Simulation summary

DFT (LDA) run on sphalerite ZnTe, -3% biaxial strain in the (110) plane finished: computed Eg^dir = 1.362 eV [experiment: unstrained ZnTe (F-43m): band gap 2.26 eV (298 K)]
GW (G0W0@PBE) run on WMoTe4 (space group Cm, no. 8), at 4 GPa finished: computed Eg^dir = 1.116 eV